| formula | symmetry | system | functional | remark | result |
|---|---|---|---|---|---|
| wurtzite AlN | P63mc | Ti on Al's site, charge 0, spin 1/2, about Cs symmetry, nucleus: Al with 4 N at 1.88 to 1.90 Å, 3.03 Å from the atom with the most spin, mean of 2 alike | DD-PBE0 on HSE06 geometries | - | aluminum-27 nuclear quadrupole coupling eQV_zz/h -1.80 MHz; Voronoi spin population of the atom 0.004 electrons |
| adsorbate-free GaSb(110) | - | neutral Bi atom on Sb's site, 1.58 nm² supercell | r2SCAN+rVV10 | - | mean Bi–host bond length ⟨d⟩ at a site in the outermost atomic layer 2.72 Å; mean Bi–host bond length with Bi one atomic layer below the topmost layer 2.71 Å; d_mean of the Bi–host bonds, Bi in the 3rd atomic layer 2.72 Å; average Bi–host bond length in the fourth layer 2.70 Å; mean distance from bismuth in the sixth atomic layer to its bonded host neighbours 2.70 Å |
| cubic HfN (hafnium mononitride) | Fm-3m | isolated 1.13 nm thick (100) slab, number of atomic layers N = 5 | DFT-r2SCAN | not checked against measurements | energy per atom relative to the bulk crystal at 0 K 0.211 eV atom⁻¹; excess energy normalized by the nominal surface area at 0 K 1.67 J/m^2 |
| second transition state for Al–P bond cleavage in Al(OH)2(H2O)-PH2 (AlP cluster model) by HF in aqueous solution | - | 3 further explicit waters, etchant at 1 mol/L, a path on which the metal first binds the new group; at this point: H transfer | ωB97M-V/SMD//B3LYP-D4 | - | bond order (Wiberg) of the Al–P linkage to the departing fragment 0.67; IAO atomic charge at the Al centre 1.43 e; IAO charge on the leaving P -0.11 e |
| In-Zn-O in the amorphous phase (In:Zn at. ratio 1:2) | - | Zn atom (bonded to 4 O; 3.40 Å from the defect) at interstitial H (charge -1; as a hydroxyl; nearest metals Zn at 2.2 Å, In at 2.5 Å, Zn at 2.5 Å, Zn at 2.6 Å and Zn at 2.7 Å) | HSE06 on r2SCAN geometries | such values missed their lab check; a learned potential made the glass; it may ionize in a larger cell; metals trap two of the electrons, and in HSE06 such forms are almost never as stable as charge +1; includes a lasting rearrangement of the glass | nuclear quadrupole coupling constant C_Q of ⁶⁷Zn 41.0 MHz |
| NiSi | Pnma | O migration by the interstitial mechanism, at the highest saddle for diffusion along [010], O next to 2 Si and 2 Ni | DFT-r2SCAN | - | lower local-mode energy ħω_⊥ of oxygen transverse to the path (frozen host) 24 meV; upper local-mode energy ħω_⊥ of oxygen transverse to the path (frozen host) 100 meV |
| m-HfO2(001), aminated, with bridging NH2 and bridging OH densities of 3.8 and 3.8 per nm² respectively | - | band of the O-H stretch of hydrogen-bonded OH bonded to two Hf (3 modes per cell) at the reacting site before the step N-H* + MoO2Cl2 → N-MoO2Cl* + HCl, 1.1 nm² surface cell | r2SCAN+rVV10 | such values missed their lab check in r2SCAN+rVV10 | harmonic wave number of the lowest-energy mode in the band 3069 cm⁻¹; highest harmonic frequency in the band 3082 cm⁻¹ |
| LiF(100) | - | ligand transfer F* + ZrCl4 → Cl* + ZrFCl3, which hands Cl to a top Li atom (originally bonded to 5 F), 1.18 nm² cell | ωB97M-V//r2SCAN+rVV10 | not checked against measurements | pre-reaction adsorption energy, negative for a bound state -1.00 eV; ΔE_rxn (separated reactants → separated products) 0.04 eV |
| prereaction complex for gas-phase formation of Ga(OH)2F and HF from Ga(OH)F2 and H2O by protonolysis | - | spin multiplicity 1 | r2SCAN-D4//ωB97X-D3(BJ) | not checked against measurements | enthalpy relative to the separated reactants at 298 K -94.6 kJ mol⁻¹ |
| hydroxylated β-Ga2O3(010), with 5.8 terminal OH and 5.8 bridging OH per nm² | - | reaction O-GaMe2* + H2O2 → O-GaMe(OMe)* + H2O (oxidant's insertion; following O-H* + GaMe3 → O-GaMe2* + CH4; the grafted Ga is bonded to one O and one OH of the surface), 1.37 nm² cell | HSE06-D3(BJ)//r2SCAN+rVV10 | not checked against measurements | surface reaction barrier from the adsorbed reactant, E_act 1.46 eV; apparent activation energy (TS relative to the separated reactants) 0.58 eV; energy barrier of the reverse surface reaction, from adsorbed products 5.27 eV |
| RuAl (CsCl-type) Σ7(321)[-111] STGB with Mn substituted for Ru | - | 1.0 solute atoms/nm² | DFT-PBEsol | not checked against measurements | E_seg (best site, relative to the matching site in bulk RuAl, negative if bound) -0.26 eV |
| cubic PtAl2 (platinum dialuminide) | Fm-3m | Cl at an interstitial site (Cl_i), ground-state site, Cl displaces host Pt from its site, 8-fold Al coordination, ejected Pt off the lattice, Cl from gaseous Cl2 | r2SCAN+rVV10 on rescaled r2SCAN geometries | not checked against measurements; the lowest interstitial has a host atom off its site, which may take a high barrier to reach; in the undisturbed crystal it would dissolve less, bind to vacancies much more strongly and perhaps move faster | solution energy E_sol excluding zero-point energy 0.23 eV; solution energy including r2SCAN zero-point energy 0.24 eV |